Calculated properties

Si3Ge (P-4m2) doped with tellurium to 3.8×10²⁰ cm⁻³ (3.12% of the germanium sites) (ordered alloy phase, periodic dopants in the neutral charge state, lattice vectors of the r2SCAN-relaxed undoped host) was studied in r2SCAN meta-GGA (remark: the same calculation in HSE06 missed its lab check), where its Δm*_opt/m*_opt due to SOC (rigid-band undoped host, same electron count) equals 0.0 %. Within r2SCAN meta-GGA, GaAlAs2 (P-4m2) doped with cadmium to 6.8×10²⁰ cm⁻³ (6.25% of the gallium sites) (ordered alloy phase, periodic dopants in the neutral charge state, lattice vectors of the r2SCAN-relaxed undoped host) (remark: the same calculation in HSE06 missed its lab check) is found to have a relative change in the optical effective mass due to spin-orbit coupling for the undoped host at the same hole density in the rigid-band approximation of 23 %. mercury-doped GaAs (F-43m) with a dopant concentration of 3.4×10²⁰ atoms/cm³ (1.56% of the gallium replaced) (periodic arrangement of neutral dopant atoms, cell size and shape as in the undoped r2SCAN bulk) was studied in r2SCAN meta-GGA (remark: the same calculation in HSE06 missed its lab check), where its relative change in the optical effective mass due to spin-orbit coupling for the undoped host at the same hole density in the rigid-band approximation equals 23 %. Within r2SCAN meta-GGA, AlSb (F-43m) with Zn on 3.12% of the Al sites (5.4×10²⁰ cm⁻³) (periodic array of neutral dopants, at the undoped r2SCAN+rVV10 lattice) (remark: the same calculation in HSE06 missed its lab check) is found to have a relative change in the optical effective mass due to spin-orbit coupling for the undoped host at the same hole density in the rigid-band approximation of 23 %. Within r2SCAN meta-GGA, C-substituted AlSb (F-43m, Sb-site dopant fraction 6.25%, dopant concentration 1.1×10²¹ cm⁻³) (periodic dopants (q = 0), undoped r2SCAN+rVV10 cell) (remark: the same calculation in HSE06 missed its lab check) is found to have a relative change in the optical effective mass due to spin-orbit coupling for the undoped host at the same hole density in the rigid-band approximation of 28 %.